1. aluminum orthoniobate [Cmmm]: r2SCAN+D3(BJ) lowest ω_opt(Γ) (< 0 if imaginary) -50.65 cm-1, relative permittivity εr (electronic contribution, averaged over directions) 4.701, long-wavelength refractive index n∞ averaged over polarisation directions 2.168